Computed values

| Formula | Symmetry | Theory | Elastic constant C13 [GPa] | Elastic constant C33 [GPa] | Elastic constant C44 [GPa] | Poisson's ratio (Hill average) | Vickers hardness (empirical estimate) [GPa] | Longitudinal speed of sound in a polycrystal [km/s] |
|---|---|---|---|---|---|---|---|---|
| ordered Sn$_{0.1}$Si$_{0.4}$Ge$_{0.5}$ | I$\bar{4}$ | GGA-PBEsol | 50.19 | 125.8 | 62.01 | 0.225 | 7.650 | 5.720 |